Calculated properties

Compound & Space group & Case & Functional & Remark & E$_{vac}$ − E$_{VBM}$ [eV] & experimental value \\
\hline
antifluorite Li2S & Fm-3m & (111) surface, 9.9 Å film & TPSS & - & 4.72 & - \\
2H-AlP & - & (11$\bar{2}$0) face, 11.7 Å thick layer & PBE & - & 5.77 & - \\
F$_6$HfLi$_2$ & P$\bar{3}$1m, no. 162 & (11$\bar{2}$0) face, 5.0 Å thick layer & WC & - & 8.49 & - \\
B3N2P & Cm & (010) surface, 6.7 Å film & PBE+D3(BJ) & - & 5.47 & - \\
As$_2$Cd$_2$Sr & P$\bar{3}$m1, no. 164 & (0001) face, 22.0 Å thick layer & PBEsol & - & 4.21 & - \\
InN$_2$Sc & P4/mmm, no. 123 & (110) face, 11.4 Å thick layer & PBEsol & - & 3.87 & - \\
CdI2-type MgBr2 & P-3m1 & sheet, 2 layers & PBE+D3(BJ) & - & 7.31 & - \\
CsKO & F-43m & (110) surface, 9.3 Å film & LDA & - & 2.52 & - \\
alpha-OSn & P4/nmm, no. 129 & two-dimensional structure, 2-layer & LDA & - & 4.53 & OSn (P4/nmm): ionisation energy 4.65 eV (film, p-type, measured in air, photoelectron spectroscopy in air) \\
C & R$\bar{3}$m, no. 166 & two-dimensional structure, 5-layer & rev-vdW-DF2 & - & 4.48 & C (graphene, P6/mmm): ionisation energy 4.6 eV (monolayer) \\
SSeSn$_2$ & Pmn2$_1$, no. 31 & (100) face, 6.2 Å thick layer & LDA & - & 5.18 & - \\
Ge$_2$S$_5$SbSc & P3m1, no. 156 & two-dimensional structure, 1-layer slab & LDA & doubtful & 6.64 & - \\
HgTe & F$\bar{4}$3m, no. 216 & (110) face, 11.5 Å thick layer & HSE06 & - & 5.24 & HgTe (F-43m): ionisation energy 5.5 eV (photoelectric threshold) \\
ClINaRb & P4mm, no. 99 & (110) face, 9.7 Å thick layer & PBE & - & 5.72 & - \\
AlN & Fm$\bar{3}$m, no. 225 & (001) face, 16.2 Å thick layer & HSE06+D3(BJ) & - & 5.35 & AlN (P63mc): ionisation energy 9.5 eV (air-exposed epitaxial film, unchanged after sputter and anneal, synchrotron ARUPS) \\
Br$_3$CsV & P6$_3$/mmc, no. 194 & (11$\bar{2}$0) face, 7.5 Å thick layer & PBE & not the ground state & 2.98 & - \\
AuSe & - & (010)-oriented slab, approximately 8 Å thick, with Ag on the outermost Au sites & LDA & - & 4.79 & - \\
AsNb$_2$P & Imm2, no. 44 & (010) face, 3.4 Å thick layer & PBE & - & 4.86 & - \\
HfO$_4$Si & Cmmm, no. 65 & (010) face, 13.0 Å thick layer & PBE & - & 7.47 & - \\
CuScTe$_2$ & P3m1, no. 156 & (11$\bar{2}$0) face, 8.5 Å thick layer & HSE03 & - & 5.37 & - \\
Ge$_2$S$_7$Se$_3$Sn$_3$ & - & two-dimensional structure & PBEsol & doubtful & 6.02 & - \\
Hf$_3$S$_5$Se$_3$Zr & Pm, no. 6 & two-dimensional structure, 2-layer & r2SCAN+rVV10 & - & 6.24 & - \\
SiGe5C6 & P31m & (10-10) surface, 14.3 Å film & r2SCAN & - & 4.61 & - \\
H$_3$Li$_2$Na & P$\bar{3}$m1, no. 164 & (10$\bar{1}$0) face, 5.3 Å thick layer & LDA & - & 4.59 & - \\